Calculated properties

- amorphous Si$_{3}$N$_{4}$ with NH$_{2}$ and NH surface densities of 4.3 and 4.3 nm⁻², etch step (*N)SiF3 + HF(g) + NH3(g) → *NH + NH3(g) + SiF4(g) (HF breaking the last Si-N back bond, with NH3 as the proton's relay; once the site has reacted with 2 HF; the site also has a dative bond to *NH2), Si site, nearest neighbors before the step: F 1.61 Å, F 1.61 Å, F 1.63 Å, N 1.73 Å, N 2.15 Å, bond broken: 1.73 Å, cell area: 1.16 nm²: r2SCAN+rVV10 (remark: not checked against measurements; one patch of a glass that a learned potential made; one site of one small amorphous model; the surface is metastable, as it has a lower form) energy of co-adsorption of both molecules prior to reaction (exothermic negative) -1.39 eV
- H-transfer step from adsorbed CH$_{2}$C(CH)CH$_{2}$ to the Mo(111) surface, CH$_{2}$C(CH)CH$_{2}$* → CH$_{2}$C(C)CH$_{2}$* + H*: rev-vdW-DF2 (remark: this method missed its lab check) forward barrier E$_{a}$,fwd, referenced to the adsorbed reactant 0.34 eV
- amorphous SiO2 with 4.1 OH per nm², reaction O-H* + Ru(EtCp)2 → O-Ru(EtCp)* + EtCpH (Ru(EtCp)2 = bis(ethylcyclopentadienyl)ruthenium) at a full inhibitor layer of 1,2,4-triazole (bound by triazole + OH* → C2H2N3* + H2O; 3.4 per nm²), less one molecule per cell,, 1.45 nm² cell, gas at 10 Pa: transition-state theory on HSE06-D3(BJ)//r2SCAN+rVV10 (remark: not checked against measurements; one patch of a glass that a learned potential made; the slab has a lower form; with estimated vibrations) Arrhenius activation energy of the surface reaction starting from the adsorbed state at 250 °C 2.46 eV, log10[k(250 °C)/s⁻¹] for the adsorbed precursor state reacting -12.7, decadic logarithm of the reverse reaction rate constant, k in s⁻¹, at 250 °C 5.2, Arrhenius-form activation energy for release of the gaseous product from the surface at 250 °C 1.01 eV, 250 °C desorption rate constant of the gaseous product, as log10(k/s⁻¹) 8.0, log10 of the fraction of impinging molecules that react at 250 °C -22.5
- a-InGaZnO (In:Ga:Zn = 2:1:1), O atom (bonded to 1 In and 2 Ga; to 2 In and 2 Ga without the defect; 2.23 Å from the defect) at an O vacancy (charge +2; the missing O was bonded to 2 Ga and 1 Zn; nearest metals Zn at 2.0 Å, Ga at 2.2 Å, Ga at 2.3 Å, Ga at 2.5 Å and Ga at 3.3 Å): r2SCAN meta-GGA (remark: not checked against measurements; a learned potential made the glass; without the cell's charged background, about 0.2 eV higher per unit of positive charge; with the core hole its sign may differ) O 1s BE shift (initial state only) vs. mean O BE of the defect-free film 1.00 eV, O 1s binding energy shift in the initial-state approximation, relative to the same atom without the defect 0.74 eV
- underdense amorphous InGaZnO$_{4}$ of density 5.24 g/cm³, O atom (bonded to 2 Ga and 1 Zn; 3.86 Å from the defect) at an O vacancy (charge +2; the missing O was bonded to 1 In, 1 Ga and 1 Zn; nearest metals In at 2.6 Å, Zn at 2.9 Å and Zn at 3.4 Å): r2SCAN meta-GGA (remark: not checked against measurements; a learned potential made the glass; includes a lasting rearrangement of the glass; without the cell's charged background, about 0.2 eV higher per unit of positive charge; with the core hole its sign may differ) O 1s BE shift (initial state only) vs. mean O BE of the defect-free film 0.17 eV, O 1s binding energy shift in the initial-state approximation, relative to the same atom without the defect 0.16 eV
- Pca2₁ Hf$_{0.5}$Zr$_{0.5}$O$_{2}$, epitaxially strained to the (111) plane of the polar phase at +2% biaxial strain, in its own lowest-energy orientation, single Hf$_{16}$Zr$_{16}$O$_{64}$ SQS: DFT (PBEsol) (remark: not checked against measurements) pseudocubic short-axis length 5.076 Å, intermediate pseudocubic lattice parameter 5.088 Å, longest pseudocubic lattice constant 5.290 Å
- asymmetric 21.8° grain boundary (1 -5 3)/(1 -17 5) (Σ21) in fcc Rh: DFT (PBEsol) (remark: not checked against measurements) grain-boundary energy γ$_{GB}$ 1.53 J/m^2
- h-boron nitride, B-site vacancy neighboring a N-site vacancy (VB–VN), at the measured lattice, charge -1, spin 1/2, about C2v symmetry, nucleus: B with 3 N at 1.40 to 1.50 Å, 1.4 Å from the atom with the most spin, mean of 2 alike: r2SCAN on HSE06 geometries ¹¹B quadrupolar coupling constant C$_{Q}$ 3.45 MHz, Voronoi atomic spin population ρ 0.011 electrons
- single gas-phase pair of neutral Ge and Os atoms, lowest state found, V(r)/(Z_1Z_2e²/4πε_0r): scalar-relativistic r2SCAN (remark: not checked against measurements) screening function at r = 0.35 Å 0.0838, screening function at r = 0.4 Å 0.0652, screening function at r = 0.45 Å 0.0516, screening function at r = 0.5 Å 0.0412, screening function at r = 0.6 Å 0.0259, screening function at r = 0.7 Å 0.0165
- clean GaN(10$\bar{1}$0) surface, reaction GeH4(g) → GeH3* + H* (dissociative adsorption; GeH3 goes to the N atom and H to the Ga atom) at two bonded surface atoms (bare Ga and bare N), 1.32 nm² surface cell: r2SCAN+rVV10 d(Ge–N) at the TS (bond formed) 2.36 Å, d(H–Ga) at the TS (bond formed) 1.74 Å, TS bond length of the Ge–H bond that is cleaved 1.73 Å, lower bound on ν‡ (imaginary mode, absolute value) 173 cm-1
- Al on the Cu site at the (101)[010] symmetric tilt grain boundary of θ-CuAl$_{2}$, segregant areal density 1.08 nm^-2: r2SCAN + Landauer transport (remark: this method missed its lab check on pure metals' clean boundaries; a lower structure of the clean boundary exists; the solute hardly binds there; the solute's site lies off the boundary plane; may not be converged) RA_doped − RA_clean 0.034 fΩ m², specific resistance 0.703 fΩ m², 1 − T̄ (T̄ = mean electron transmission probability) 40.7 %, area-normalized Landauer conductance 0.5789 ×10¹⁵ S/m²
- zincblende Si$_{0.5}$Ge$_{0.5}$, Sn atom occupying a Ge lattice site neighboring a Si-site vacancy (SnGe–VSi), an ordered alloy, charge -2, atom: Sn with 3 Si at 2.74 Å and 3 Ge at 2.92 to 2.93 Å, part of the defect: HSE06 ΔSCF on r2SCAN geometries (remark: such values missed their lab check, which had only other elements; the reference defect: metastable, as the same atoms form a lower defect; one k-point can split like atoms by about 0.3 eV) Sn 3d binding energy minus that of tin substituting for germanium in charge state 0 -0.29 eV
- bare C54-TiSi2(001), acetylacetone (enol) adsorbed, 1.57 nm² cell: transition-state theory on rev-vdW-DF2//r2SCAN+rVV10 (remark: not checked against measurements; the slab has a lower form) Arrhenius activation energy of molecular desorption at 250 °C 2.22 eV, log10[k$_{des}$,mol (s⁻¹)] at 150 °C -7.6, log10[k$_{des}$,mol (s⁻¹)] at 250 °C -2.5, log10[k$_{des}$,mol (s⁻¹)] at 350 °C 0.9, log10[k$_{des}$,mol (s⁻¹)] at 450 °C 3.3
- the Sc adatom on Al-terminated C15 Al2Sc(111), ideal cut, lowest-energy termination: r2SCAN meta-GGA (remark: not checked against measurements; uses lower magnetic states in which it wasn't relaxed) effective formation energy E$_{f}$,eff at T = 300 °C, referenced to the stoichiometric bulk 0.41 eV
- elementary step CH$_{3}$O* → CH$_{3}$* + O* at the Al/Ni-terminated (110) surface of NiAl: harmonic transition-state theory on optB88-vdW//rev-vdW-DF2 (remark: the same calculation in rev-vdW-DF2 missed its lab check on barriers) log10 of the forward rate coefficient in s⁻¹ at 200 °C -1.4, log10 of the forward rate coefficient in s⁻¹ at 300 °C 1.2, log10 of the forward rate coefficient in s⁻¹ at 400 °C 3.0, base-10 logarithm of the per-site reverse rate constant in s⁻¹ at 300 °C and unit coverages -1.0
- N/Ir(111) adlayer system with atomic N, surface cell area 1.03 nm²: optB88-vdW//rev-vdW-DF2 mean energy of formation per adsorbate from N$_{2}$(g) at 1.0 per nm² -0.26 eV, mean energy of formation per adsorbate from N$_{2}$(g) at 3.9 per nm² -0.16 eV, mean energy of formation per adsorbate from N$_{2}$(g) at 5.8 per nm² 0.02 eV, mean energy of formation per adsorbate from N$_{2}$(g) at 7.8 per nm² 0.22 eV, mean energy of formation per adsorbate from N$_{2}$(g) at 9.7 per nm² 0.44 eV, mean energy of formation per adsorbate from N$_{2}$(g) at 11.6 per nm² 0.62 eV
- O-transfer step from adsorbed WOI$_{2}$ to the W(110) surface, WOI$_{2}$* → WI$_{2}$* + O*: RPBE//rev-vdW-DF2 (remark: further bonds break past the saddle) forward barrier E$_{a}$,fwd, referenced to the adsorbed reactant 0.66 eV
- TiN(100) surface, no adsorbates or surface termination groups, reaction MoO2Cl2 → MoO2Cl* + Cl* (dissociative adsorption), 1.16 nm² surface cell: r2SCAN+rVV10 ZPE(TS) − ZPE(adsorbed state) 0.00 eV, change in the transition-state energy on including ZPE, versus separated reactants 0.03 eV, zero-point correction to E$_{ads}$ before reaction 0.04 eV, ΔE$_{ZPE}$ of the product state, referenced to the separated reactants 0.04 eV
- nitrogen adatom on free-standing single-layer 1T-SnS$_{2}$: r2SCAN+rVV10 (remark: the same atoms are lower as another defect; such values missed their lab check) (2+/1+) double donor level above the valence band -0.26 eV, (2+/1+) double donor level below the conduction band 2.21 eV, ε(+2/+1) − E$_{vac}$ -7.37 eV, (1+/0) donor level above the valence band 0.57 eV, (1+/0) donor level below the conduction band 1.38 eV, ε(+1/0) − E$_{vac}$ -6.54 eV
- amorphous HfO$_{2}$ with 6.7 OH/nm², (cyclopentadienyl)tris(dimethylamido)hafnium adsorbed on a full inhibitor layer of HCOOH (bound by HCOOH + OH* → CHO2* + H2O; 6.7 per nm²), less one molecule per cell,, 1.19 nm² supercell: transition-state theory on optB88-vdW//r2SCAN+rVV10 (remark: not checked against measurements; one patch of a glass that a learned potential made; with estimated vibrations) Arrhenius activation energy of molecular desorption at 250 °C 1.14 eV, log10[k$_{des}$,mol (s⁻¹)] at 150 °C 5.5, log10[k$_{des}$,mol (s⁻¹)] at 250 °C 8.2, log10[k$_{des}$,mol (s⁻¹)] at 350 °C 9.9
- gas-phase reaction B(OEt)3 + H2O → B(OH)(OEt)2 + EtOH: PBE0-D3(BJ) (remark: not checked against measurements) reaction enthalpy at 298 K 5.0 kJ/mol, reaction entropy ΔS$_{r}$ (298 K, 1 bar) 34 J/(mol K)
- single gas-phase pair of neutral Ca and I atoms, lowest electronic state found, relative to the separated-atom limit: scalar-relativistic Hartree-Fock (remark: not checked against measurements) energy relative to the separated atoms at R = 0.6 Å 1055.7 eV, energy relative to the separated atoms at R = 0.7 Å 634.7 eV, energy relative to the separated atoms at R = 0.8 Å 409.6 eV, energy relative to the separated atoms at R = 0.9 Å 277.4 eV, energy relative to the separated atoms at R = 1 Å 193.4 eV, energy relative to the separated atoms at R = 1.1 Å 135.1 eV
- bare (101) surface of anatase TiO$_{2}$, ordered monolayer of the alcohol C12H26O (R-OH → RO* + H*, R = dodecyl, H* on a surface anion), packing density 5.17 molecules/nm², 2 per supercell: r2SCAN+rVV10 on rev-vdW-DF2 geometries (remark: not checked against measurements; protons moved, so the layer isn't quite the equation's product) energy of reaction per attached molecule starting from the unfunctionalised substrate and the gas (negative if downhill) -2.02 eV
- aqueous half-reaction [CuF2(H2O)4] + e⁻ ⇌ [CuF2]⁻ + 4 H2O: ωB97M-V/C-PCM//B3LYP-D4 with no outer waters and a literature proton hydration energy (remark: the same calculation in ωB97M-V/SMD missed its lab check) standard-state reduction potential referenced to SHE 0.35 V
- (Ca, Si)-codoped w-AlN with Ca on 12.5% and Si on 12.5% of cation sites, zero pressure, single Al$_{36}$Ca$_{6}$Si$_{6}$N$_{48}$ SQS realization, lowest switching path found with all atoms free to move independently, 48 f.u.: r2SCAN meta-GGA (remark: not checked against measurements) polarization switching barrier 64.7 meV per formula unit
- gaseous AuH, name: gold monohydride: B2GP-PLYP-D3(BJ)//ωB97X-D3(BJ) (remark: not checked against measurements) IE_v 10.15 eV, AIE 10.15 eV, vertical electron affinity (VEA) 0.64 eV, adiabatic EA 0.68 eV, anion vertical detachment energy 0.78 eV
- GeS$_{2}$ in the amorphous state, reaction Ge-S + H2O → Ge-OH + H-S of one molecule with one Ge-S bond, attack on Ge bonded to 4 S, cleaving one typical 2.22 Å bond to S that bridges 2 Ge at 100°: rev-vdW-DF2 on r2SCAN+rVV10 geometries (remark: the same calculation in r2SCAN+rVV10 missed its lab check on reaction energies; a learned potential made the glass) reaction energy relative to the gas-phase molecule and the pristine glass (negative = exothermic) 0.54 eV
- polar orthorhombic (Pca21) ZrO2 with La on 6.25% of the cation sites, Ge on 3.12% of the cation sites and compensating vacancies on 1.56% of the O sites, stress-free, one quasi-random Zr29La2GeO63 cell, single domain, axis 1 the long one and 3 along the polarization as counted from fluorite: DFT-LDA (remark: not checked against measurements; uncertain, as one strain is very soft) piezoelectric coefficient d$_{33}$ -2.8 pm/V, piezoelectric coefficient d$_{31}$ 1.0 pm/V, piezoelectric coefficient d$_{32}$ -2.7 pm/V, piezoelectric coefficient d$_{15}$ 7.5 pm/V, piezoelectric coefficient d$_{24}$ 11.3 pm/V
- amorphous Ta2O5 with 4.7 OH per nm², reaction HfCp2Cl2 → Hf(C5H5)2Cl* + Cl* (HfCp2Cl2 = dichlorobis(cyclopentadienyl)hafnium), 1.27 nm² cell: ωB97M-V//r2SCAN+rVV10 (remark: r2SCAN+rVV10 missed its lab check on barriers; one patch of a glass that a learned potential made; the slab has a lower form) barrier height measured from the adsorbed state 0.49 eV, E$_{TS}$ − E(separated reactants) -1.11 eV
- C2 adsorbed on Ru(0001) precovered with 13.8 O per nm², 1.02 nm² cell: RPBE//rev-vdW-DF2 (remark: the same calculation in rev-vdW-DF2 missed its lab check on clean surfaces) formation energy ΔE$_{f}$ with respect to gaseous CH$_{4}$ and H$_{2}$ 7.60 eV, ΔΔE_ads vs. clean surface (positive = weaker binding) 4.00 eV
- zincblende boron phosphide (F$\bar{4}$3m), Hf atom occupying a B lattice site (HfB), 1E20 defects/cm3 of charge +1, Hf relaxes away from the ideal site, phonon scattering by carriers not included: r2SCAN + T-matrix and Boltzmann transport (remark: this method missed its lab check on dopants that give free carriers) κ$_{L}$ (300 K, defect mass perturbation only) 124 W/(m·K), lattice thermal conductivity κ$_{L}$ at 300 K including only the force-constant perturbation of the defect 183 W/(m·K)
- V$_{2}$B$_{3}$ (Cmcm), (010)-oriented single crystal, current direction [001], completely diffuse boundary scattering at the surfaces: r2SCAN + a Boltzmann size-effect model (remark: not checked against measurements; its bulk resistivity comes from a calculation that missed its lab check) thin-film resistivity at 295 K and 5 nm thickness 15.8 micro-ohm cm, thin-film resistivity at 295 K and 10 nm thickness 13.2 micro-ohm cm, thin-film resistivity at 295 K and 20 nm thickness 11.7 micro-ohm cm